DFT results

| Formula | System | Theory | Remark | Result |
|---|---|---|---|---|
| gaseous SiMe(OH)3 | name: trihydroxy(methyl)silane | PBE0-D3(BJ)//ωB97X-D3(BJ) | not checked against measurements | vertical ionisation energy (VIE) 10.85 eV; adiabatic ionization energy 9.79 eV |
| gas-phase reaction GaCl3(thf) → GaCl3 + THF | thf: tetrahydrofuran | a collision-limit estimate on ωB97M(2)//PBE0-D3(BJ) | not checked against measurements | upper limit of log10 k∞ (k∞ in s⁻¹) at 200 °C 5.0; upper limit of log10 k∞ (k∞ in s⁻¹) at 300 °C 7.3; upper limit of log10 k∞ (k∞ in s⁻¹) at 400 °C 8.9 |